First-principles data

Calculations on the IrRu2Ba3O9 (0001) surface (R-3m) (top layer Ru, then BaO3) with r²SCAN yield a work function of 4.14 eV.